DFT results

- SrAl₂Ge₂O₈ (#147): r²SCAN a 5.314 Å, c-axis length 7.766 Å
- ordered In₂S₁.₅Se₁.₅ (#6), two-dimensional crystal, layer count 1: rVV10 calculated band gap 0.29 eV
- Cu₂CdSiS₂Se₂ (#5), Ga_{Cd} center, sublattice concentration 1/4: r²SCAN a 11.82 Å, cell length b 5.598 Å, c-axis length 5.607 Å, mean dopant-site bond length (CN = 4) 2.556 Å, lattice volume change on a per-atom basis -0.358 %
- ScSbO₄ (#15), N_{O} center (next to 2 Sb and 1 Sc), sublattice concentration 1/16: GGA-PBEsol total spin magnetic moment of the cell 1 μB, maximum site-projected spin moment 0.606 μB
- Ti₂ZrMoC₄ (titanium zirconium molybdenum carbide) (#160), neutral Mo_{Zr} center, 32-atom supercell: r²SCAN average DOS within approximately ±0.4 eV of the Fermi level 0.298 states/eV per atom
- ordered Zn₂Sn₀.₅Ge₀.₅O₄ (#12), neutral V_{Zn} center (6-fold site), vs. pure elements, 28 atoms/cell: DFT-LDA (remark: doubtful: it includes the strain energy of another functional's geometry) ΔEf 5.79 eV
- ordered Cs₀.₅Rb₀.₅CdP (#164), C_{P} center, sublattice concentration 1/8: r²SCAN+rVV10 ΔE_sub 4.72 eV
- Ca₃CdO₂S₂ (#25): HSE theoretical density 3.640 g/cm3, mean nearest-neighbor separation 2.359 Å, a 3.852 Å, cell length b 4.579 Å, c-axis length 8.503 Å, average distance from Ca to the nearest atom 2.278 Å
- Rh₅AgIn₄ intermetallic (#123), (101)-oriented surface, 6.2 Å thick layer: r²SCAN+D3(BJ)-ATM average DOS within approximately ±0.2 eV of the Fermi level 0.630 states/eV per atom
- Nb3Br8, sheet: SOGGA (remark: doubtful: the average over energy may be far from the value at the Fermi level itself, and can even change the other way) average DOS within approximately ±0.4 eV of the Fermi level 0.259 states/eV per atom
- Hf2ZrTaS8 (Cm), N substituting for S (site 6 of 8), 1 in 16: HSE06+D3(BJ) ΔE_sub 0.65 eV
- SrMg₂PtGe (strontium magnesium platinum germanide) (#107), neutral Ptᵢ center, vs. pure elements, 25 atoms/cell: optB86b-vdW (remark: doubtful: it includes the strain energy of another functional's geometry) ΔEf 0.15 eV
- Ti₂Ni₃Si₄ (titanium nickel silicide) (#64): PET-OMat-S (machine-learned potential) K0 176 GPa
- CsCl-type RuSi (#221), Au_{Ru} center, sublattice concentration 1/16: r²SCAN average DOS within approximately ±0.4 eV of the Fermi level 0.305 states/eV per atom
- Fr₂Tl₃I₅ (francium thallium iodide) (#12): HLE16 calculated min. direct gap 4.327 eV
- ScPdCuNi3 (R3m): HSE (remark: doubtful: it includes the strain energy of another functional's geometry) heat of formation -0.34 eV/atom
- Cu₃AgHg₂Si₂Se₄Te₄ (#5): GGA-PBEsol onset of the high-absorption region (α ≥ 10/μm) 1.174 eV, reflectivity at 589 nm 34.91 %, refractive index at 589 nm 3.087, extinction coefficient at 589 nm 1.505, refractive index at 193 nm 1.646, extinction coefficient at 193 nm 2.123
- La2Hf3O9 (I23), neutral Hf vacancy, 28-atom cell: TASK total spin magnetic moment of the cell 4.001 μB, maximum site-projected spin moment 0.779 μB
- Y₃Pd₁₂Bi intermetallic (#123), neutral Yᵢ center, 32-atom supercell: mBEEF average DOS within approximately ±0.4 eV of the Fermi level 0.318 states/eV per atom
- Ca₂BiAs (calcium bismuth arsenide) (#123), Pb_{Bi} center, sublattice concentration 1/8: HSE ΔE_sub 0.39 eV
- AuAg2 (I4/mmm), Pt substituting for Ag, 1 in 18: r²SCAN (remark: doubtful) ΔE_sub -0.13 eV
- Ti₄MoCo₃ intermetallic (#123), (110)-oriented surface, 10.7 Å thick layer: EAM (force field) specific surface energy 1.72 J m-2
- BaCaPt intermetallic (#129), (100)-oriented surface, 11.8 Å thick layer: r²SCAN+rVV10 WF 2.72 eV
- Sr₅AgZn₄ intermetallic (#123): SevenNet-l3i5 (machine-learned potential) heat of formation -0.21 eV/atom
- Mg₆CuGa intermetallic (#38), Li_{Mg} center (site 2 of 4), sublattice concentration 1/24: DFT-LDA average DOS within approximately ±0.4 eV of the Fermi level 0.329 states/eV per atom
- InCoF₆ (indium cobalt fluoride) (#148), neutral Inᵢ center, 32-atom supercell: r²SCAN+rVV10 (remark: doubtful: the cells may differ in a second way, such as a distortion that only some of them made, so their differences needn't come from the stated change) average DOS within approximately ±0.4 eV of the Fermi level 0.181 states/eV per atom
- ordered Hg₀.₅Zn₀.₅Te (#122), (110)-oriented surface, 11.1 Å thick layer: HSE valence band maximum below the vacuum level 5.50 eV
- SnSi₂As₄ (#111), In_{Sn} center, sublattice concentration 1/4: SCAN (remark: doubtful: it includes the strain energy of another functional's geometry) ΔE_sub -0.04 eV
- ZrMoSe4 (Cm), sheet, 2 layers: HSE03 calculated min. direct gap 0.626 eV
- InBi intermetallic (#87), (110)-oriented surface, 8.5 Å thick layer: DFT-LDA calculated band gap 0.00 eV
- Cs₂FeF₆ (cesium iron fluoride) (#164): HSE maximum site-projected spin moment 1.996 μB
- AgIn3Sb2Te2 (P-4m2), neutral Sb vacancy, 32-atom cell, from the pure elements: DFT-LDA (remark: doubtful: it includes the strain energy of another functional's geometry) ΔEf 2.82 eV